Compound & Case & Method & Mean P–W distance (defect P to 2 W neighbours) [Å] \\
\hline
2H-WSe2 & P_Se–Mo_W center, 2H structure with measured lattice constants, Cs-symmetric defect in charge state 0 & PBEsol & 2.407 \\